compound & symmetry & system & method & computed energy band gap [eV] \\
\hline
InCu$_{7}$O$_{4}$ & C2/m, #12 & ε$_{biax}$ = -2% in the (100) plane & DFT (PBE) & 0.2 \\
Al$_{2}$NP & P$\bar{6}$m2, #187 & P = 6 GPa & PBE+D3(BJ) & 0.0 \\